First-principles data

HfMoO4(TeO3) (No. 8), spin polarization neglected by r²SCAN → formation energy -2.30 eV per atom
Ba2Cd2P2Te (No. 166) by r²SCAN+rVV10 → formation energy -1.10 eV per atom
BaNb2O6 (No. 51) by r²SCAN → formation energy -3.08 eV per atom
CoCr4VS8 (No. 10) by r²SCAN → formation energy -1.02 eV per atom